First-principles data

DFT (r2SCAN) run on cubic HfMn3Pd12 (Im-3m, No. 229) finished: enthalpy of formation = -0.49 eV per atom
DFT (r2SCAN) run on monoclinic K2Mg3S4 (P2/c, No. 13) finished: net spin moment = 0.00 μB/atom
r²SCAN+rVV10 run on orthorhombic CsLiBrCl (Cmcm, No. 63) finished: modulus of rigidity (G) = 9 GPa, Young's modulus E = 23 GPa
r²SCAN+U run on In3CrO6 (Ia-3) finished: max. atomic moment = 2.51 μB, net magnetization = 0.00 T, energy of the lowest non-ferromagnetic order relative to the ferromagnetic state = -2 meV per magnetic atom
r²SCAN+rVV10 run on Sb(TeO3)Cl (Pnma) finished: mean atomic volume = 18.1 Å3/atom
the Boltzmann equation for a metal (r²SCAN, scaled by Ziman's formula, with PBEsol's spin-orbit correction) run on rhombohedral Hf3O (R-3c, No. 167) finished: electrical resistivity due to phonon scattering at 77 K in the Ziman approximation, using r2SCAN with any correction for spin-orbit interaction = 8.99 μΩ-cm
DFT (r2SCAN) run on rhombohedral AlS (R3m, No. 160) finished: εs = 6.8
DFT (r2SCAN) run on orthorhombic K2PdO2 (Immm, No. 71) finished: net spin moment = 0.00 μB/atom
r²SCAN0, of the electrons alone, at long wavelengths run on orthorhombic Ca2HfO4 (Pbam, No. 55) finished: double refraction = 0.070, refractive index = 1.842
DFT (r2SCAN) run on Sr2FePdO6 (R-3) finished: enthalpy of formation = -1.92 eV per atom
r²SCAN+U run on orthorhombic CaV2O(PO4)2 (Pnma, No. 62) finished: Λ50 (r2SCAN+U phonon BTE, 300 K) = 5.9 nm, 4-phonon to total scattering rate ratio τ_4ph⁻¹/τ_tot⁻¹ for heat-carrying modes (phonon BTE, r2SCAN+U, 300 K) = 23.0 %
DFT (r2SCAN) run on IrO3 (R-3c), (11-20) surface finished: surface energy σ = 0.95 J/m^2
DFT (r2SCAN) run on Zn2TeO5 (P21) finished: net spin moment = 0.00 μB/atom
DFT (r2SCAN) run on α-Co2SiO4 finished: calculated VBM–CBM gap = 1.19 eV
r²SCAN with the gap of HSE06, with independent particles run on LiOsF6 (R-3) finished: film extinction coefficient at 193 nm = 0.46, n (film, λ = 193 nm) = 2.63
DFT (r2SCAN) run on orthorhombic LaTh3N4 (Cmmm, No. 65) finished: B0 = 170 GPa
DFT (r2SCAN) run on orthorhombic Pt2Ge3 (Pnma, No. 62), (2 0 1) face finished: work function = 4.67 eV
Boltzmann equation in r²SCAN+U run on alpha-quartz-type FePO4 (P3121) finished: wave-like tunneling fraction of the lattice thermal conductivity at 300 K from the Boltzmann transport equation with r2SCAN+U = 25.43 %, average frequency-normalised phonon broadening at 300 K from r2SCAN+U Boltzmann transport calculations = 4.94 %
first-order quasi-harmonic phonons in HSE06 (with r²SCAN's k-mesh correction) run on cubic ordered Mg0.25Zn0.75Se (P-43m, No. 215) finished: vibrationally corrected HSE06 volume V at T = 300 K = 24.15 Å3/atom, HSE06 share of the thermal expansion from γ > 0 modes offset by γ < 0 modes at 300 K = 19 %
r²SCAN+U run on Mg2Sn3O8 (P63mc), (10-13) surface (remark: may be polar) finished: surface energy σ = 1.25 J/m^2
DFT (r2SCAN) run on orthorhombic Y6AlSi2 (Immm, No. 71) finished: max. atomic moment = 0.04 μB, net magnetization = 0.01 T, magnitude of the spin polarization at the Fermi level = 4 %
G0W0 from r²SCAN run on A15 Nb3Sn (Pm-3n) finished: hot-electron lifetime at 2 eV (G0W0) = 8.1 fs, mean free path for inelastic scattering of 2 eV electrons at the G0W0 level = 4.4 nm, mean free path for inelastic scattering of 5 eV electrons at the G0W0 level = 0.7 nm, G0W0 hole lifetime at 2 eV = 3.7 fs, hole IMFP at 2 eV (G0W0) = 0.95 nm
the Bethe-Salpeter equation (on r²SCAN's bands) run on BiRhO3 (Pnma) finished: BSE binding energy of the lowest singlet exciton = 0.179 eV, energy of the lowest singlet exciton relative to the lowest triplet = 181.0 meV, E(first non-dark singlet) − E(S1) = 93 meV
G0W0 with the Bethe-Salpeter equation (from r²SCAN) run on monoclinic LuPtF7 (P2_1/c, No. 14) finished: calculated Eg^opt (G0W0+BSE) = 2.89 eV, lowest direct exciton energy (G0W0+BSE) = 2.89 eV, calculated excitonic binding energy entering the optical bandgap = 3.41 eV
hybrid DFT (HSE06) run on monoclinic Ag2SO3 (P2_1/c, No. 14) finished: calculated VBM–CBM gap = 3.45 eV; vs lab value: optical gap = 3.31 eV (powder, UV-vis diffuse reflectance)
DFT (r2SCAN) run on monoclinic ordered Mg0.25Zn0.75O (Cm, No. 8) finished: largest principal value of the r2SCAN BTE lattice thermal conductivity tensor at 300 K = 32.00 W/mK, r2SCAN isotope effect P = (κ_pure − κ_nat)/κ_nat on the lattice thermal conductivity at 300 K = 7.8 %
DFT (r2SCAN) run on D019 Ni3In, (0001) face finished: surface energy σ = 1.64 J/m^2
r²SCAN, for one domain at 0 K run on tetragonal Ag2MnSiS4 (I-4, No. 82) finished: abs(d33) = 0.0 pC/N
PBEsol, for the best-conducting or the mean polarisation run on trigonal Ca2YSe3 (P-3m1, No. 164), wavelength: 633, thickness: 10 finished: first plasmon energy Ep (best-conducting or mean polarisation) = 1.60 eV, ħω at interband Im ε = 1 (best-conducting or mean polarization) = 0.85 eV
DFT (r2SCAN) run on orthorhombic Ce3Sn5 (Cmcm, No. 63) finished: modulus of rigidity (G) = 25 GPa, Young's modulus E = 65 GPa
r²SCAN+rVV10 run on monoclinic In3AsSe2S (Cm, No. 8) finished: enthalpy of formation = -0.57 eV per atom
DFT (r2SCAN) run on rhombohedral Li3Nb3TeO12 (R3, No. 146) finished: enthalpy of formation = -2.42 eV per atom